Simulation summary

When the band of the Si-O stretch of OH bonded to Hf and Si (mixed with the motion of the slab's own bonds; one mode per cell) at the reacting site before the step O-HfCl3* + N2H4 → O-HfCl2(NHNH2)* + HCl (earlier: HfCl4 binds at O-H and loses Cl as HCl) on low-cristobalite SiO₂(101) (single-silanol coverage: 4.9 nm⁻²) (cell area 1.6 nm²) is calculated with r2SCAN+rVV10, the mean length of the stretching bonds is 1.675 Å and the Cartesian force constant between the bond's two atoms (along the bond) is 18.7 eV/Å².
When the band of the symmetric C-H stretch of CH2 bonded to C and N (the higher in wavenumber of 2 such; one mode per cell) at the reacting site after the step O-H* + Hf(NEtMe)4 → O-Hf(NEtMe)3* + HNEtMe on Si(100)-(2×1) surface made up of H–Si–Si–OH dimers with all OH groups on one side of the row (cell area 1.2 nm²) is calculated with rev-vdW-DF2 (remark: the product may have lower forms), the mean length of the stretching bonds is 1.110 Å.